{"formula": "gaseous SiCl3(StBu)", "case": "name: (tert-butanethiolato)trichlorosilane", "xc": "G0W0@ωB97X-D3(BJ)//ωB97X-D3(BJ)", "binding energy of the occupied level numbered 7 from the HOMO, degenerate sets counted once [eV]": 12.8, "binding energy of the occupied level numbered 8 from the HOMO, degenerate sets counted once [eV]": 12.8, "binding energy of the occupied level numbered 9 from the HOMO, degenerate sets counted once [eV]": 13.6, "binding energy of the occupied level numbered 10 from the HOMO, degenerate sets counted once [eV]": 13.6, "binding energy of the occupied level numbered 11 from the HOMO, degenerate sets counted once [eV]": 14.3, "binding energy of the occupied level numbered 12 from the HOMO, degenerate sets counted once [eV]": 14.7}
{"formula": "gaseous Ir(C5Me5)(C2H4)2", "case": "name: bis(ethylene)(pentamethylcyclopentadienyl)iridium", "xc": "G0W0@ωB97X-D3(BJ)//ωB97X-D3(BJ)", "remark": "not checked against measurements", "binding energy of the occupied level numbered 7 from the HOMO, degenerate sets counted once [eV]": 10.2, "binding energy of the occupied level numbered 8 from the HOMO, degenerate sets counted once [eV]": 10.2, "binding energy of the occupied level numbered 9 from the HOMO, degenerate sets counted once [eV]": 11.6, "binding energy of the occupied level numbered 10 from the HOMO, degenerate sets counted once [eV]": 11.9, "binding energy of the occupied level numbered 11 from the HOMO, degenerate sets counted once [eV]": 12.3, "binding energy of the occupied level numbered 12 from the HOMO, degenerate sets counted once [eV]": 13.0}
{"formula": "gaseous GeCl(OH)2", "case": "name: chlorodihydroxogermanium", "xc": "G0W0@ωB97X-D3(BJ)//ωB97X-D3(BJ)", "remark": "not checked against measurements", "binding energy of the occupied level numbered 7 from the HOMO, degenerate sets counted once [eV]": 13.2, "binding energy of the occupied level numbered 8 from the HOMO, degenerate sets counted once [eV]": 13.7, "binding energy of the occupied level numbered 9 from the HOMO, degenerate sets counted once [eV]": 13.9, "binding energy of the occupied level numbered 10 from the HOMO, degenerate sets counted once [eV]": 14.1, "binding energy of the occupied level numbered 11 from the HOMO, degenerate sets counted once [eV]": 15.7, "binding energy of the occupied level numbered 12 from the HOMO, degenerate sets counted once [eV]": 16.2}
{"formula": "gaseous CrI2", "case": "name: chromium diiodide", "xc": "G0W0@ωB97X-D3(BJ)//ωB97X-D3(BJ)", "remark": "not checked against measurements", "binding energy of the occupied level numbered 7 from the HOMO, degenerate sets counted once [eV]": 10.6, "binding energy of the occupied level numbered 8 from the HOMO, degenerate sets counted once [eV]": 10.7, "binding energy of the occupied level numbered 9 from the HOMO, degenerate sets counted once [eV]": 11.4, "binding energy of the occupied level numbered 10 from the HOMO, degenerate sets counted once [eV]": 11.4, "binding energy of the occupied level numbered 11 from the HOMO, degenerate sets counted once [eV]": 11.6, "binding energy of the occupied level numbered 12 from the HOMO, degenerate sets counted once [eV]": 11.7}